{"formula": "Si(100)-(2×1), with one H on each dimer atom", "case": "reaction Si-H* + Si(nPr)Cl3 → Si-Si(nPr)Cl2* + HCl (ligand exchange on a hydrogen-ended surface), 1.18 nm² cell", "xc": "transition-state theory on rev-vdW-DF2//r²SCAN+rVV10", "remark": "not checked against measurements; another reaction may be faster", "log10(k/s⁻¹) from the adsorbed state at 300 °C": -2.1, "log10(k/s⁻¹) from the adsorbed state at 400 °C": 0.1}
{"formula": "a-SiO2 with 4.1 OH/nm²", "case": "etch step (*O)3SiF + HF(g) + H2O(g) → (*O)2SiF2 + *OH + H2O(g) (HF breaking the Si-O back bond, with H2O as the proton's relay), one Si at the site coordinated before the step to F at 1.59 Å and O at 1.60, 1.62 and 1.63 Å, 1.45 nm² simulation cell", "xc": "transition-state theory on HSE06-D3(BJ)//r²SCAN+rVV10", "remark": "r2SCAN+rVV10 missed its lab check on barriers; a higher saddle may lie on the way; one patch of a glass that a learned potential made; one site of one small amorphous model; the reference surface relaxed to a lower form; the surface is metastable, as it has a lower form", "log10(k/s⁻¹) from the adsorbed state at 25 °C": -0.9, "log10(k/s⁻¹) from the adsorbed state at 250 °C": 4.3, "log10(k/s⁻¹) from the adsorbed state at 600 °C": 7.1}
{"formula": "H-covered Si(001)-(2×1) whose reaction site has one Ge atom directly underneath", "case": "reaction H* + H* → H2(g) (recombinative desorption) at neighbouring atoms of two dimers in one row (Si-H and Si-H), 2.36 nm² surface cell", "xc": "transition-state theory on ωB97M-V//r²SCAN+rVV10", "remark": "r2SCAN+rVV10 missed its lab check on barriers", "base-10 logarithm of the barrier-crossing rate constant in s⁻¹ at 400 °C": -6.7, "base-10 logarithm of the barrier-crossing rate constant in s⁻¹ at 600 °C": -1.9, "base-10 logarithm of the barrier-crossing rate constant in s⁻¹ at 800 °C": 1.2, "base-10 logarithm of the barrier-crossing rate constant in s⁻¹ at 1000 °C": 3.2}